Calculated properties

1. Si3N4 on the polar faces of Al0.25Ga0.75N, interstitial H (charge -1; 0.9 Å into the amorphous Si3N4 from the interface at the metal face (0001) of Al0.25Ga0.75N; nearest its centre are H at 0.0 Å, Ga at 1.5 Å and H at 2.0 Å) in a stack: PBEsol on HSE06 geometries (remark: atoms' shifts narrowly missed their lab check; one small model of the interface; a bond of the stack has broken) initial-state Ga 2p binding energy shift due to the defect, for a single atom 1.5 Å from the defect centre -0.66 eV, initial-state Si 2p binding energy shift due to the defect, for a single atom 2.7 Å from the defect centre -1.91 eV, initial-state N 1s binding energy shift due to the defect, for a single atom 2.7 Å from the defect centre -0.63 eV, initial-state N 1s binding energy shift due to the defect, for a single atom 2.8 Å from the defect centre -0.35 eV, defect-induced ΔEB(N 1s) (initial state, averaged over 2 atoms 2.9 Å from the defect center) -0.40 eV, initial-state Si 2p binding energy shift due to the defect, for a single atom 3.0 Å from the defect centre -0.25 eV
2. one adsorbed Ge atom on an W(211) substrate: r2SCAN+rVV10 (remark: this method missed its lab check on barriers; the program warned about an electronic state; the slab's magnetism may be an artefact) Ea for hopping along the fast-diffusion direction 0.514 eV, Ed (hopping, second easiest direction) 1.603 eV
3. pristine Cu2O(111) after adsorption of 0.8 HCl/nm², 1.24 nm² cell: r2SCAN+rVV10 (remark: a rebuilt layer, which a real surface needn't reach; its electronic state is in doubt) mean Bader charge of lifted surface Cu bonded to 1 Cl from the added atoms, before modification 0.65 e, ⟨q_Bader⟩ after modification, lifted surface Cu bonded to 1 added Cl 0.60 e, mean length of the intact back bonds to Cu, O before the modification (lifted surface Cu bonded to 1 Cl of the added atoms) 2.088 Å, mean length of the intact back bonds to Cu, O after the modification (lifted surface Cu bonded to 1 Cl of the added atoms) 2.134 Å
4. single W adatom on the Cu(100) surface whose outermost layer is one-quarter Mg: transition-state theory on PBEsol with r2SCAN+rVV10's prefactor (remark: not checked against measurements; the adatom is metastable, as it's lower once it enters or rearranges the surface; functionals disagree on its spin; the added element's arrangement is assumed) single-path hopping rate in the most favourable direction at 25 °C 0.00032 s⁻¹, single-path hopping rate in the most favourable direction at 100 °C 0.52 s⁻¹, single-path hopping rate in the most favourable direction at 250 °C 2400 s⁻¹, single-path hopping rate in the most favourable direction at 400 °C 250000 s⁻¹
5. earliest intermediate in the hydrolysis under H3O⁺ acid of the Si-N bond joining SiF3 to NHCH3 (a SiCN cluster model) in water, 3 further explicit waters, etchant at 1 mol/L, associative path; at this point: adduct: ωB97M-V/SMD//B3LYP-D4 bond order (Wiberg) of the Si–N linkage to the departing fragment 0.49, IAO charge on the central Si atom 2.05 e, IAO charge q(N) of the leaving atom -0.63 e, Si–O Wiberg index for the newly created bond 0.54
6. W monomer at an A step (square microfacet) on Re(0001): transition-state theory on PBEsol with r2SCAN+rVV10's prefactor (remark: the same calculation in r2SCAN+rVV10 missed its lab check on barriers) ledge-diffusion hop rate per path along the step bottom at 25 °C 0.0027 s⁻¹, ledge-diffusion hop rate per path along the step bottom at 100 °C 2.8 s⁻¹, ledge-diffusion hop rate per path along the step bottom at 250 °C 7800 s⁻¹, ledge-diffusion hop rate per path along the step bottom at 400 °C 630000 s⁻¹
7. Al-As bond breaking by H2O in the water-solvated Al(OH)2(H2O)-AsH2 cluster model of AlAs, 3 further explicit waters, in pure water, hydrolysis: ωB97M-V/SMD//B3LYP-D4 (remark: this method missed its lab check; the metal has fewer neighbors than in many solids, so may react far more easily than its film; the metal may hold too few waters; ωB97M-V's barriers on metals are below measured ones) Gibbs energy of activation at 25 °C taken as the largest increase from the reactants or any preceding minimum 36.7 kJ/mol, common logarithm of the transition-state theory (TST) rate per bond per second in pure water at 25 °C 6.4
8. thermal ALD, film: Mo5Si3, starting surface: Mo5Si3(110), Si-terminated, pulse sequence: MoF6, SiH4, H2, doses: 10 Pa for 2 s then 100 Pa for 10 s then 100 Pa for 10 s, with 5 s purges: a mean-field microkinetic model on rev-vdW-DF2 (worse than guessing on published processes) (remark: this model missed its lab check; some by-products' volatility is assumed; saturation is unsure, as dense layers rebuild the surface; self-limited growth, off the film's composition) net Mo atom uptake per ALD cycle at 200 °C 0.39 atoms/nm², net Si atom uptake per ALD cycle at 200 °C 0.77 atoms/nm²
9. amorphous In-Ga-O with In:Ga = 2:1, O atom (bonded to 2 In and 1 Ga; 2.64 Å from the defect) at an O vacancy (charge +2; the missing O was bonded to 2 In and 2 Ga; nearest metals Ga at 2.3 Å, Ga at 2.3 Å, In at 2.4 Å, In at 2.4 Å and In at 3.6 Å): r2SCAN (remark: such values missed their lab check; a learned potential made the glass) NQCC C_Q for ¹⁷O 5.96 MHz, ηQ 0.27
10. hydroxylated monoclinic HfO2(001), with 7.6 bridging OH per nm², O atom (bonded to C, and to 2 Hf of the surface; accepting an H bond from O) of intact adsorbed CO2, coverage 0.95 per nm²: r2SCAN+rVV10 (remark: a bond of the surface opens) oxygen–carbon bond length 1.42 Å, minimum adsorbate–substrate bond length d(O–Hf) 2.16 Å, maximum O–Hf bond distance to the substrate 2.18 Å, r(H···A) as hydrogen-bond acceptor from O–H 1.91 Å, height above the topmost non-hydrogen atom of the adsorbate-free surface -0.1 Å
11. amorphous In-Zn-O with In:Zn = 1:5, O atom (bonded to 4 Zn; 3.45 Å from the defect) at an O vacancy (charge +2; the missing O was bonded to 4 Zn; nearest metals Zn at 1.7 Å, Zn at 2.4 Å, Zn at 2.7 Å, Zn at 2.9 Å and In at 3.1 Å): r2SCAN (remark: such values missed their lab check; a learned potential made the glass; includes a lasting rearrangement of the glass) NQCC C_Q for ¹⁷O 1.67 MHz, ηQ 0.47
12. amorphous InGaZnO4 quenched at 3 K/ps, O atom (neighbours Ga at 1.93 Å (which has 4 O), In at 2.11 Å (5 O), In at 2.20 Å (5 O)), defect-free, quenched sample 6, 1 eV broadening, energy scale calibrated to ZnO's measured peak: LAK with a full core hole on r2SCAN geometries (remark: such values missed their lab check; a learned potential made the glass) O K-edge XAS peak position (5th of 5 peaks) 546.4 eV
13. the gas-phase ligand exchange SiBr4 + AlI3 → SiBr3I + AlBrI2: ωB97X-D3(BJ) ΔS‡(298 K, 1 bar) relative to separated reactants on the singlet surface -179.2 J/(mol K), zero-point vibrational energy contribution to the enthalpy of activation from separated reactants along the singlet path 1.0 kJ/mol
14. Cl diffusion along the coincidence interface of Mo(110) with bcc Ta(110), matched at 9:8 surface cells, rotated by 19.5°, Ta strained by 1.1% and 1.1%: PBEsol (remark: the same calculation in r2SCAN missed its lab check; an idealized interface; an atom of the conductor has entered the other material) energy difference between substitutional Cl and the most stable state of Cl there 0.00 eV
15. a free-standing (101) film of 6 cation layers cut from anatase (I41/amd) TiO2, 2×1 cell, bare, doped with 1 Ba for Ti and 1 O vacancy per 39 Å² cell, dopants in the second cation layer: r2SCAN+rVV10 (remark: this method missed its lab check) barium segregation energy from the film interior, negative if favorable -0.474 eV per Ba
16. first transition state for acid hydrolysis with H3O⁺ of the Si-O bond between Si(OSiH3)(OH)2 and OH in a SiO2 cluster model, in water, 3 further explicit waters, etchant at 1 mol/L, associative path; at this point: Si-O forms and H transfer: ωB97M-V/SMD//B3LYP-D4 bond order (Wiberg) of the Si–O linkage to the departing fragment 0.52, IAO charge on the central Si atom 1.90 e, IAO charge q(O) of the leaving atom -0.78 e, Si-O Wiberg bond order (forming bond) 0.36
17. gaseous Zr(SiMe3)(OMe)3, name: trimethoxo(trimethylsilyl)zirconium: ωB97M-V//ωB97X-D3(BJ) Si 3p AO contribution to the ionized MO (vertical ionization) 42 %, Zr 4d AO contribution to the ionized MO (vertical ionization) 21 %, C 2p AO contribution to the ionized MO (vertical ionization) 10 %, Zr 5s AO contribution to the ionized MO (vertical ionization) 9 %, H 1s AO contribution to the ionized MO (vertical ionization) 8 %, Si 3s AO contribution to the ionized MO (vertical ionization) 4 %
18. the reaction SiI3CH2CHCH2* → SiI2CH2CHCH2* + I* on Co/Si-terminated CoSi2(110): r2SCAN+rVV10//rev-vdW-DF2 (remark: not checked against measurements) reaction energy for separately adsorbed reactants and products -1.81 eV
19. amorphous In-Ga-Zn oxide (In:Ga:Zn = 2:3:1), O atom (neighbours Ga at 1.95 Å (which has 5 O), Zn at 1.99 Å (4 O), In at 2.13 Å (6 O); 3.48 Å from the defect) at an O vacancy (charge 0; the missing O was bonded to 1 In and 2 Ga; nearest metals In at 1.4 Å, Ga at 2.0 Å, Ga at 2.5 Å, Zn at 3.5 Å and Ga at 3.5 Å), 1 eV broadening, energy scale calibrated to ZnO's measured peak: LAK with a full core hole on r2SCAN geometries (remark: not checked against measurements; a learned potential made the glass) maximum cross section σ_max of the sole O K-edge absorption peak 1.34 Mb
20. amorphous-phase Ga2O3, O atom (neighbours Ga at 1.85 Å (which has 4 O), Ga at 1.94 Å (5 O), Ga at 2.05 Å (5 O); 2.5 Å from the defect) at an O vacancy (charge +2; the missing O was bonded to 3 Ga; nearest metals Ga at 2.2 Å, Ga at 2.5 Å, Ga at 2.5 Å, Ga at 3.0 Å and Ga at 3.6 Å): LAK on r2SCAN geometries (remark: such values missed their lab check; a learned potential made the glass) NQCC C_Q for ¹⁷O -5.20 MHz, ηQ 0.87
21. dissociation of adsorbed Al(CH3)2Cl into Al(CH3)2* and Cl* on Al-terminated Al3Ti(110) bearing 3.6 CH3CH(CH3)O per nm², 1.4 nm² cell: rev-vdW-DF2 (remark: this method missed its lab check on clean surfaces' barriers; the saddle has no imaginary mode on a rigid slab; the layer rearranges into a higher form than its reference, and a lower one may exist; any barrier to entering the layer is left out) transition-state energy relative to the gas-phase reactant -0.44 eV
22. amorphous Si3N4 with 4.3 NH2 and 4.3 NH per nm², band of the Si-N stretch of NH bonded to Hf and two Si (one mode per cell) at the reacting site after the step N-H* + Hf(NMe2)4 → N-Hf(NMe2)3* + HNMe2, 1.2 nm² cell: rev-vdW-DF2 (remark: not checked against measurements; one small patch, and a learned potential made the glass; the product may have lower forms) infrared intensity per cell for polarization perpendicular to the surface 6.4 km/mol
23. hydroxylated bixbyite Y2O3(111) bearing 3.1 bridging OH groups per nm², reaction OH* + MeOH → OMe* + H2O (surface group's replacement), 1.94 nm² cell: transition-state theory on HSE06-D3(BJ)//r2SCAN+rVV10 (remark: not checked against measurements; the product isn't quite the equation's; the products lie above the transition state) log_10 k(100 °C) for barrier crossing by the adsorbed reactant (k in s⁻¹) 8.1, log_10 k(200 °C) for barrier crossing by the adsorbed reactant (k in s⁻¹) 9.1, log_10 k(300 °C) for barrier crossing by the adsorbed reactant (k in s⁻¹) 9.7, log_10 k(400 °C) for barrier crossing by the adsorbed reactant (k in s⁻¹) 10.2
24. O vacancy with added NH near the interface of SiO2 on the polar faces of 4H-SiC (model 3), 0.8 Å into the amorphous SiO2 from interface 1, the Si face, (0001), of 4H-SiC against SiO2: r2SCAN (remark: one site in one model; one charge is only metastable; the passivant doesn't stay bonded at the defect; includes a wider rearrangement of the stack; its rebonding leaves an atom further out short of a bond; the same calculation in HSE06 missed its lab check) position of the +2/+1 charge transition level relative to the valence-band maximum of 4H-SiC -0.60 eV, position of the +2/0 charge transition level relative to the valence-band maximum of 4H-SiC -0.83 eV